Computed values

- Ac<sub>2</sub>OsN<sub>3</sub> [Immm], (101) slab: r²SCAN+rVV10 WF 2.0 eV
- YSi [I4<sub>1</sub>/amd], (001) slab: r²SCAN+rVV10 WF 2.5 eV
- Ti4WGe3 [I4/mcm], (112) surface: r2SCAN WF 3.9 eV
- Mg<sub>2</sub>VB<sub>5</sub> [R-3m], (0001) slab: r2SCAN WF 4.3 eV
- Ni<sub>8</sub>Al<sub>2</sub>Si [Cmmm], (010) slab: r2SCAN WF 4.6 eV
- W<sub>2</sub>RuN [P6<sub>3</sub>/mmc], (0001) slab: r2SCAN WF 5.5 eV
- BaLaSe<sub>2</sub> [R-3m], (10-14) slab: r2SCAN WF 2.0 eV
- TiRu<sub>4</sub>AlSi<sub>2</sub> [P4/mmm], (113) slab: r2SCAN WF 4.6 eV